Computed values

Ti₅S₈ (#12) | r²SCAN | formation energy: -1.6 eV per atom
MgZn8GeF20 (Cm) | HSE | volume: 12 Å³ per atom
SnSeS (#216) | r²SCAN+rVV10 | net magnetic moment: 0.0 μB per atom
NiCu4Zn (P-6), (0001) surface | RPBE (remark: relaxed again to a volume 8% larger than its try's) | adsorption energy of H by RPBE: -0.25 eV
Cu₃Mg₂VO₆ (#12) | r²SCAN+rVV10 | formation energy: -2.0 eV per atom
Cs2Cu2SnSe2S2 (Ima2) | r²SCAN+rVV10 | net magnetic moment: 0.0 μB per atom
In₁₄Hf₇Zr₁₃N₃₀ (#6) | r²SCAN | density: 7.58 g/cm³ | energy above competing phases: 36 meV/atom | cohesive energy: 5.93 eV/atom | states at Fermi level: 0.08 per eV per atom
Be₇Si₁₁C₄N₁₄ (#26) | HSE | calculated least direct gap: 5.02 eV | density: 3.24 g/cm³ | energy above competing phases: 34 meV/atom
tin (#63) | r²SCAN+rVV10 | bulk modulus: 39 GPa [experiment: Sn (β, I41/amd): bulk modulus = 55.081 GPa (isothermal)]
Lu₈Si₈O₂₇ (#1) | r²SCAN | calculated band gap: 3.5 eV
chalcopyrite MgSnAs₂ | HSE | calculated band gap: 1.3 eV
Lu2AgCuO4 (P-6m2) | HSE | calculated least direct gap: 3.87 eV
Cs₂NdScS₄ (#13) | r²SCAN+rVV10 | bulk modulus: 48 GPa
ordered NiGe₀.₅Si₀.₅ (#11) | GGA-PBEsol | shear modulus: 77 GPa | Young's modulus: 200 GPa
CsNi₆In₄Sb₄ (#191) | r²SCAN+rVV10 | mean surface energy of the equilibrium shape: 0.65 J/m² | share of the equilibrium shape on its main form of face: 48 % | flatness of the equilibrium shape: 2.41 | elongation of the equilibrium shape: 1 | sphericity of the equilibrium shape: 0.82 | formation energy of a 5 nm particle: -0.170 eV per atom
CoIr2 (Immm) | r²SCAN | mean energy of a set of vacancies: 1.81 eV